[GGA-PBEsol] rock-salt NbC in Fm-3m: ΔHf = -0.62 eV atom⁻¹; vs measured: formation enthalpy = -139.8 kJ/mol, or -0.7245 eV/atom (fcc, 298 K)
[r2SCAN meta-GGA] body-centered tetragonal tin in I4/mmm: ΔHf = 0.23 eV atom⁻¹; vs measured: formation enthalpy = -0.5 kcal/mol, or -0.0217 eV/atom (II)
[r2SCAN meta-GGA] CaInN in P4/nmm: ΔHf = -0.69 eV atom⁻¹
[r2SCAN+rVV10] monoclinic In5P3Te3 in Cm: ΔHf = -0.35 eV atom⁻¹
[r2SCAN meta-GGA] orthorhombic Ru3Rh in Pmmn: ΔHf = 0.00 eV atom⁻¹
[r2SCAN meta-GGA] monoclinic CuSi23O48 in C2: ΔHf = -2.87 eV atom⁻¹
[r2SCAN meta-GGA] Dy30O43(SO2) in P-1, no spin: ΔHf = -3.78 eV atom⁻¹
[r2SCAN meta-GGA] orthorhombic NiVO4 in Cmcm: ΔHf = -1.85 eV atom⁻¹
[r2SCAN meta-GGA] Ag13Zn2 in P-1: ΔHf = 0.03 eV atom⁻¹
[r2SCAN+U] orthorhombic Li2VO3 in Cmcm: ΔHf = -2.46 eV atom⁻¹
[r2SCAN+rVV10] rhombohedral Sc5Sb4S in R-3m: ΔHf = -1.30 eV atom⁻¹
[r2SCAN meta-GGA] monoclinic Gd7Sc8RuO16 in Pm: ΔHf = -2.86 eV atom⁻¹